First-principles data

beta-gallium oxide, interstitial zinc (Zn_i) diffusion, path: the lowest for long-range travel along one line, charge +2 by DFT (r2SCAN) (remark: a rival form or path lies close; an unconfirmed saddle; not checked against measurements) → migration volume (positive if pressure raises the barrier) -3.1 Å³, slope of the migration barrier with tensile biaxial strain in the (001) plane -78 meV/%, slope of the migration barrier with tensile strain under uniaxial stress along [100] -29 meV/%
monoclinic zirconia (P21/c), interstitial magnesium (Mg_i) diffusion, path: the lowest for long-range travel, charge +2 by hybrid DFT (HSE06) (remark: a rival form or path lies close; not checked against measurements) → migration volume (positive if pressure raises the barrier) 7.2 Å³, slope of the migration barrier with tensile biaxial strain in the (001) plane -75 meV/%, slope of the migration barrier with tensile strain under uniaxial stress along [100] -33 meV/%
body-centered cubic molybdenum, molybdenum-vacancy-assisted migration of molybdenum-site vanadium, path: the lowest for long-range travel by DFT (PBEsol) (remark: a rival form or path lies close; this method missed its lab check) → migration volume (positive if pressure raises the barrier) 1.0 Å³, slope of the migration barrier with tensile biaxial strain in the (110) plane (minimum over orientations) -51 meV/%, slope of the migration barrier with tensile biaxial strain in the (110) plane (maximum over orientations) 14 meV/%, slope of the migration barrier with tensile strain under uniaxial stress along [100] -8 meV/%
Cu (Fm-3m), Ni migration by the vacancy mechanism, path: the lowest for long-range travel, on Cu's site, paired with a vacancy of Cu by DFT (r2SCAN) (remark: a rival form or path lies close; the same calculation in PBEsol missed its lab check) → migration volume (positive if pressure raises the barrier) 1.7 Å³, slope of the migration barrier with tensile biaxial strain in the (111) plane (minimum over orientations) -22 meV/%, slope of the migration barrier with tensile biaxial strain in the (111) plane (maximum over orientations) -22 meV/%, slope of the migration barrier with tensile strain under uniaxial stress along [100] (minimum over orientations) -64 meV/%, slope of the migration barrier with tensile strain under uniaxial stress along [100] (maximum over orientations) 28 meV/%
diamond cubic Si (Fd-3m), Ti migration by the interstitial mechanism, path: the lowest for long-range travel, charge 0 by DFT (PBEsol) (remark: an unconfirmed saddle; the same calculation in r2SCAN missed its lab check) → migration volume (positive if pressure raises the barrier) 10.2 Å³, slope of the migration barrier with tensile biaxial strain in the (001) plane (minimum over orientations) -89 meV/%, slope of the migration barrier with tensile biaxial strain in the (001) plane (maximum over orientations) -37 meV/%, slope of the migration barrier with tensile strain under uniaxial stress along [110] (minimum over orientations) -93 meV/%, slope of the migration barrier with tensile strain under uniaxial stress along [110] (maximum over orientations) 10 meV/%
hexagonal gallium nitride, interstitial arsenic (As_i) diffusion, path: the lowest for long-range travel within one plane, charge +3 by DD-r2SCAN (remark: a rival form or path lies close; not checked against measurements) → migration volume (positive if pressure raises the barrier) 0.4 Å³, slope of the migration barrier with tensile biaxial strain in the (001) plane -212 meV/%, slope of the migration barrier with tensile strain under uniaxial stress along [100] (minimum over orientations) -138 meV/%, slope of the migration barrier with tensile strain under uniaxial stress along [100] (maximum over orientations) -29 meV/%
fcc rhodium, rhodium-vacancy-assisted migration of rhodium-site germanium, path: the lowest for long-range travel by DFT (r2SCAN) (remark: the same calculation in PBEsol missed its lab check) → migration volume (positive if pressure raises the barrier) 2.6 Å³, slope of the migration barrier with tensile biaxial strain in the (111) plane (minimum over orientations) -89 meV/%, slope of the migration barrier with tensile biaxial strain in the (111) plane (maximum over orientations) -24 meV/%, slope of the migration barrier with tensile strain under uniaxial stress along [100] (minimum over orientations) -96 meV/%, slope of the migration barrier with tensile strain under uniaxial stress along [100] (maximum over orientations) 22 meV/%
monoclinic HZO (HfZrO4) (Pc), interstitial platinum (Pt_i) diffusion, an ordered alloy, path: the lowest for long-range travel along one line, charge 0 by hybrid DFT (HSE06) (remark: a rival form or path lies close; not checked against measurements) → migration volume (positive if pressure raises the barrier) 0.0 Å³, slope of the migration barrier with tensile biaxial strain in the (001) plane -98 meV/%, slope of the migration barrier with tensile strain under uniaxial stress along [100] -77 meV/%
zinc-blende GeSi (F-43m), interstitial boron (B_i) diffusion, an ordered alloy, path: the lowest for long-range travel, charge +1 by DFT (PBEsol) (remark: a rival form or path lies close; not checked against measurements) → migration volume (positive if pressure raises the barrier) -4.9 Å³, slope of the migration barrier with tensile biaxial strain in the (001) plane (minimum over orientations) -5 meV/%, slope of the migration barrier with tensile biaxial strain in the (001) plane (maximum over orientations) 102 meV/%, slope of the migration barrier with tensile strain under uniaxial stress along [110] (minimum over orientations) -64 meV/%, slope of the migration barrier with tensile strain under uniaxial stress along [110] (maximum over orientations) 73 meV/%
wurtzite aluminum nitride (P63mc), interstitial hydrogen (H_i) diffusion, path: the lowest for long-range travel within one plane, charge +1 by DFT (PBEsol) (remark: a rival form or path lies close; not checked against measurements) → migration volume (positive if pressure raises the barrier) -3.8 Å³, slope of the migration barrier with tensile biaxial strain in the (001) plane 112 meV/%, slope of the migration barrier with tensile strain under uniaxial stress along [100] (minimum over orientations) 8 meV/%, slope of the migration barrier with tensile strain under uniaxial stress along [100] (maximum over orientations) 101 meV/%
monoclinic HfO2 (P21/c), Sn migration by the interstitial mechanism, path: the lowest for long-range travel within one plane, charge +4 by hybrid DFT (HSE06) (remark: a rival form or path lies close; not checked against measurements) → migration volume (positive if pressure raises the barrier) 8.3 Å³, slope of the migration barrier with tensile biaxial strain in the (001) plane -106 meV/%, slope of the migration barrier with tensile strain under uniaxial stress along [100] -84 meV/%
face-centered cubic gold, interstitial boron (B_i) diffusion, path: the lowest for long-range travel by RPBE (remark: the same calculation in PBEsol missed its lab check) → migration volume (positive if pressure raises the barrier) 3.4 Å³, slope of the migration barrier with tensile biaxial strain in the (111) plane (minimum over orientations) -128 meV/%, slope of the migration barrier with tensile biaxial strain in the (111) plane (maximum over orientations) 23 meV/%, slope of the migration barrier with tensile strain under uniaxial stress along [100] -2 meV/%